Calculated properties

With DFT (r2SCAN), we obtain for CaGa2O(BO3)2 [R32] a net spin moment of 0.0 μ_B/atom. Calculations on orthorhombic yttrium aluminum germanide (Y2AlGe2) [Immm] with DFT (r2SCAN) yield a line resistivity at 8 nm linewidth and 300 K (square cross-section, r2SCAN) of 23.3 μΩ-cm. With DFT (r2SCAN), we obtain for hexagonal scandium niobium oxide (ScNb3O6) [P6322] a density of 5.87 g/cm³ and a cohesive energy per atom of 6.98 eV per atom. With r2SCAN+U, we obtain for tetragonal sodium cobalt oxide [I-42d] a mean atomic volume of 12 Å^3/atom. Calculations on Li2NbO3 [C2/m] with r2SCAN+D4 yield a ΔEf of -2.6 eV per atom. Calculations on Nb2GaB2 [P4/mbm] with DFT (r2SCAN) yield a density of 7.72 g/cm³, a cohesive energy per atom of 6.07 eV per atom and a DOS at the Fermi level of 0.54 per eV per atom. With DFT (PBE), we obtain for monoclinic sodium europium gadolinium sulfide (NaEu3GdS5) [Cm] a mean atomic volume of 24 Å^3/atom. Calculations on orthorhombic CdSnSeBr2 [Pnma] with r2SCAN+rVV10 yield a density of 5.45 g/cm³, an energy above the convex hull of competing phases of 33 meV atom⁻¹ and a cohesive energy per atom of 2.88 eV per atom. With r2SCAN+rVV10, we obtain for EuAc2O4Cl [P4/mmm] a calculated bandgap of 1.0 eV. Calculations on hexagonal CaNi2Zn3 intermetallic [P6/mmm] with DFT (r2SCAN) yield an elastic shear modulus of 48 GPa and a Young's modulus of 123 GPa. With hybrid DFT (HSE06), we obtain for Na2SiN2 [I-42d] a mean atomic volume of 11 Å^3/atom. Calculations on tetragonal barium lanthanum cobalt sulfide (BaLa2CoS5) [I4/mcm] with DFT (r2SCAN) yield a density of 4.86 g/cm³ and a cohesive energy per atom of 5.35 eV per atom.